First-principles data

## Fe-Ni compound Fe<sub>8</sub>Ni (I4/mmm, tetragonal)
r2SCAN+SOC results
magnetocrystalline anisotropy K: 0.16 MJ/m³
magnetic anisotropy ΔE: 0.012 meV per magnetic atom
μ₀H_K: 0.16 T
magnetic hardness parameter: 0.18
BH_max limit: 299 kJ/m³

## Sc6FeTe2 (P-62m)
r2SCAN+SOC results
magnetocrystalline anisotropy K: -0.10 MJ/m³
magnetic anisotropy ΔE: -0.13 meV per magnetic atom

## tin vanadium telluride SnV<sub>4</sub>Te<sub>8</sub> (F-43m, cubic)
r2SCAN+SOC results
magnetocrystalline anisotropy K: 0.019 MJ/m³
magnetic anisotropy ΔE: 0.011 meV per magnetic atom

## hexagonal Laves phase Fe<sub>2</sub>Hf
r2SCAN+SOC results
magnetocrystalline anisotropy K: -0.51 MJ/m³
magnetic anisotropy ΔE: -0.070 meV per magnetic atom

## Cr-Fe-Ni compound CrFeNi (I4mm, tetragonal)
r2SCAN+SOC results
magnetocrystalline anisotropy K: -0.79 MJ/m³
magnetic anisotropy ΔE: -0.088 meV per magnetic atom

## scandium manganese tin carbide Sc<sub>2</sub>MnSnC (P4/mmm, tetragonal)
r2SCAN+SOC results
magnetocrystalline anisotropy K: 0.29 MJ/m³

## Ti-Co-Ga compound Ti<sub>4</sub>CoGa<sub>3</sub> (Pmm2, orthorhombic)
r2SCAN+SOC results
magnetocrystalline anisotropy K: 0.057 MJ/m³
magnetic anisotropy ΔE: 0.044 meV per magnetic atom

## Fe-Co-Ga compound Fe<sub>8</sub>Co<sub>2</sub>Ga (C2/m, monoclinic)
r2SCAN+SOC results
magnetocrystalline anisotropy K: 0.068 MJ/m³
magnetic anisotropy ΔE: 0.0055 meV per magnetic atom

## iron ruthenium phosphide FeRuP (P4/nmm, tetragonal)
r2SCAN+SOC results
magnetocrystalline anisotropy K: -1.06 MJ/m³
magnetic anisotropy ΔE: -0.24 meV per magnetic atom

## ZrFe6Ge4 (R-3m)
r2SCAN+SOC results
magnetocrystalline anisotropy K: -0.35 MJ/m³
magnetic anisotropy ΔE: -0.054 meV per magnetic atom

## TlV5Se8 (Cm)
r2SCAN+SOC results
magnetocrystalline anisotropy K: 0.023 MJ/m³
magnetic anisotropy ΔE: 0.0084 meV per magnetic atom

## yttrium magnesium vanadium sulfide Y<sub>3</sub>Mg<sub>2</sub>VS<sub>8</sub> (R-3m, rhombohedral)
r2SCAN+SOC results
magnetocrystalline anisotropy K: 0.0014 MJ/m³
magnetic anisotropy ΔE: 0.0029 meV per magnetic atom

## magnesium chromium oxide Mg<sub>2</sub>Cr<sub>3</sub>O<sub>8</sub> (P-1, triclinic)
r2SCAN+SOC results
magnetocrystalline anisotropy K: 0.41 MJ/m³
magnetic anisotropy ΔE: 0.11 meV per magnetic atom
μ₀H_K: 2.0 T
magnetic hardness parameter: 1.38
BH_max limit: 54 kJ/m³

## YMn2Al5 (I4/mmm)
r2SCAN+SOC results
magnetocrystalline anisotropy K: -0.055 MJ/m³
magnetic anisotropy ΔE: -0.023 meV per magnetic atom

## Mn-Ru-Rh compound MnRuRh<sub>4</sub> (P4/mmm, tetragonal)
r2SCAN+SOC results
magnetocrystalline anisotropy K: 0.44 MJ/m³
magnetic anisotropy ΔE: 0.22 meV per magnetic atom

## Cr-Pd-Au compound CrPd<sub>4</sub>Au (Pmmm, orthorhombic)
r2SCAN+SOC results
magnetocrystalline anisotropy K: 0.31 MJ/m³
magnetic anisotropy ΔE: 0.18 meV per magnetic atom

## Mo-Cr-Rh compound MoCrRh<sub>4</sub> (Amm2, orthorhombic)
r2SCAN+SOC results
magnetocrystalline anisotropy K: 0.39 MJ/m³
magnetic anisotropy ΔE: 0.20 meV per magnetic atom

## LiTlTcF6 (P-31c)
r2SCAN+SOC results
magnetocrystalline anisotropy K: 0.35 MJ/m³
magnetic anisotropy ΔE: 0.32 meV per magnetic atom

## Zr3Fe5Co3Al (R3m)
r2SCAN+SOC results
magnetocrystalline anisotropy K: -0.48 MJ/m³
magnetic anisotropy ΔE: -0.063 meV per magnetic atom

## Ni-Rh-Pt compound Ni<sub>2</sub>RhPt<sub>3</sub> (Cmmm, orthorhombic)
r2SCAN+SOC results
magnetocrystalline anisotropy K: 3.79 MJ/m³
magnetic anisotropy ΔE: 0.65 meV per magnetic atom
μ₀H_K: 16 T
magnetic hardness parameter: 3.72
BH_max limit: 68 kJ/m³

## Mn-Ni-Al compound Mn<sub>3</sub>NiAl<sub>4</sub> (P4/mmm, tetragonal)
r2SCAN+SOC results
magnetocrystalline anisotropy K: 0.21 MJ/m³
magnetic anisotropy ΔE: 0.045 meV per magnetic atom
μ₀H_K: 1.6 T
magnetic hardness parameter: 1.56
BH_max limit: 21 kJ/m³

## Mn-Fe-Co compound MnFeCo<sub>2</sub> (Imm2, orthorhombic)
r2SCAN+SOC results
magnetocrystalline anisotropy K: 0.099 MJ/m³
magnetic anisotropy ΔE: 0.0073 meV per magnetic atom
μ₀H_K: 0.10 T
magnetic hardness parameter: 0.14
BH_max limit: 190 kJ/m³

## W-Co-Ni compound WCoNi (Imm2, orthorhombic)
r2SCAN+SOC results
magnetocrystalline anisotropy K: 1.83 MJ/m³
magnetic anisotropy ΔE: 0.42 meV per magnetic atom

## K2MnH5 (P4/mmm)
r2SCAN+SOC results
magnetocrystalline anisotropy K: 0.55 MJ/m³
magnetic anisotropy ΔE: 0.44 meV per magnetic atom